Calculations on tetragonal MoNi (space group P4/nmm) with EAM (force field) (remark: doubtful: it relaxed to a cell whose proportions differ from the given one's by over 8%) yield a compression modulus of 155 GPa.
With PET-OMat-S (machine-learned potential), we obtain for hexagonal ZrAu2Al (space group P63/mmc) a compression modulus of 133 GPa.